Experimentally, unstrained WO3 (P21/c) has a smallest direct gap of 3.5 eV (direct optical gap, photoelectrochemical).
Task: estimate the HSE06 result for WO3 (Pbcm) (+0.75% uniaxial strain along [100]).
Answer: calculated minimum vertical band gap 2.623 eV

Task: estimate the AM05 result for orthorhombic Ag₄PdRh (Pmmm).
Answer: net magnetization 0.1 μB per atom

Q: What does r²SCAN give for tetragonal GeLa₄S₂Si (I4̄m2)?
A: The mean atomic volume is 28 Å^3/atom.

Task: estimate the PBEsol result for TlInSeI6 (I-4).
Answer: formation energy per atom -0.4 eV/atom

Q: What does r²SCAN give for LaAlCO (R-3m)?
A: The mean atomic volume is 15 Å^3/atom.

Q: What does PET-OMAD-S (machine-learned potential) give for tetragonal In₃LaPt (I4mm) ((001) in-plane biaxial strain of +2%, no out-of-plane cell relaxation) (remark: doubtful: it relaxed to a cell whose proportions differ from the given one's by over 8%; without LO-TO splitting)?
A: The highest Γ-point phonon frequency is 176 cm^-1.

Task: estimate the r²SCAN result for monoclinic Ag₂GeHgSe₃Te (Cm).
Answer: mean atomic volume 28 Å^3/atom

Q: What does r²SCAN give for triclinic ordered In₀.₅Ga₀.₅Se (P1̄)?
A: The aggregate shear-wave velocity VS is 1.473 km s⁻¹ and the Debye temperature (elastic) is 160.4 K.